Calculated properties

ordered ScSe₀.₂₅S₀.₇₅ (Cmmm), chlorine-on-sulfur substitution (Cl_{S}) (site 1 of 2), 1 out of 12 by PBEsol => energy of substitution 1.9 eV
MgCd₂Zn₃Se₆ (Cm), gold-on-cadmium substitution (Au_{Cd}) (site 2 of 2), 1 out of 6 by r²SCAN => energy of substitution 2.4 eV
CoPt₃Ni₂Al₆ (C2/m), cadmium-on-aluminum substitution (Cd_{Al}) (next to 2 Co, 2 Ni and 4 Pt), 1 out of 12 by BEEF-vdW (remark: not the ground state; doubtful: it includes the strain energy of another functional's geometry) => energy of substitution 1.6 eV
Ba₆PtAs₂ (P1̄), cobalt-on-platinum substitution (Co_{Pt}), 1 out of 4 by vdW-DF2 (remark: doubtful: it includes the strain energy of another functional's geometry) => energy of substitution 3.2 eV
Mg5Zn3 (C2/m), Sn substituting for Zn (next to 8 Mg and 4 Zn), 1 in 12 by r²SCAN (remark: doubtful) => energy of substitution 0.3 eV
In₅AlAs₃Sb₃ (Pm), cadmium-on-indium substitution (Cd_{In}) (site 4 of 5), 1 out of 10 by r2SCAN+rVV10 => energy of substitution 0.7 eV
Sc₃Ni₇P₄ (C2/m), platinum-on-nickel substitution (Pt_{Ni}) (site 2 of 4), 1 out of 14 by optB88-vdW (remark: doubtful: it includes the strain energy of another functional's geometry) => energy of substitution 0.2 eV
Cu3N (Pm-3m), Ir substituting for Cu, 1 in 24 by HSE06 (remark: doubtful: it includes the strain energy of another functional's geometry) => energy of substitution 2.2 eV
Y₈Sb₃Te₄S (R3̄m), silicon-on-antimony substitution (Si_{Sb}), 1 out of 6 by OFR2 (remark: doubtful: it includes the strain energy of another functional's geometry) => energy of substitution 0.4 eV
CsMg₂Cd₂As₃ (Pmmm), gallium-on-cadmium substitution (Ga_{Cd}), 1 out of 8 by r²SCAN (remark: doubtful) => energy of substitution 0.6 eV
NiAs-type PtSn (P6₃/mmc), silicon-on-tin substitution (Si_{Sn}), 1 out of 24 by vdW-DF2 => energy of substitution 0.4 eV
mitrofanovite Pt3Te4 (R-3m), Cd substituting for Pt (next to 3 Pt and 3 Te), 1 in 12 by r²SCAN => energy of substitution 1.1 eV
Sr₃Ga₂P₄ (C2/c), mercury-on-gallium substitution (Hg_{Ga}), 1 out of 8 by r²SCAN => energy of substitution 1.9 eV
lanthanum vanadate (P2₁/c), tantalum-on-vanadium substitution (Ta_{V}), 1 out of 4 by r²SCAN (remark: doubtful: two programs disagree under PBEsol) => energy of substitution -0.7 eV
NaLa₂FeO₆ (R3̄), cobalt-on-iron substitution (Co_{Fe}), 1 out of 4 by HSE06 => energy of substitution 1.8 eV
antiperovskite Ca₃SnO (Pm3̄m), chlorine-on-tin substitution (Cl_{Sn}), 1 out of 7 by r²SCAN => energy of substitution 1.8 eV
Bi2Te3-type indium(III) telluride, selenium-on-indium substitution (Se_{In}), 1 out of 14 by optB88-vdW (remark: doubtful: it includes the strain energy of another functional's geometry) => energy of substitution 1.1 eV
scheelite-type hafnium germanate, rhenium-on-hafnium substitution (Re_{Hf}), 1 out of 10 by PET-OMat-S+D3(BJ) (machine-learned potential) => energy of substitution 8.8 eV
InGa2P2As (P3m1), Si substituting for As (site 2 of 2), 1 in 6 by LDA (remark: doubtful: it includes the strain energy of another functional's geometry) => energy of substitution 1.4 eV
fluorite-type PtSn₂ (Fm3̄m), cobalt-on-platinum substitution (Co_{Pt}), 1 out of 8 by PBEsol => energy of substitution 1.0 eV
Cr₅MnRh₆ (Cmmm), copper-on-chromium substitution (Cu_{Cr}) (site 3 of 3), 1 out of 15 by PBEsol (remark: not the ground state; doubtful) => energy of substitution 0.1 eV
NbIr (Pmma), magnesium-on-niobium substitution (Mg_{Nb}) (site 2 of 2), 1 out of 12 by SevenNet-l3i5 (machine-learned potential) => energy of substitution 0.2 eV
RbTlIn₂I₄ (P2/m), mercury-on-thallium substitution (Hg_{Tl}), 1 out of 4 by PBEsol => energy of substitution 1.3 eV
trirutile MgBi₂O₆, scandium-on-bismuth substitution (Sc_{Bi}), 1 out of 8 by PBEsol (remark: doubtful) => energy of substitution -3.3 eV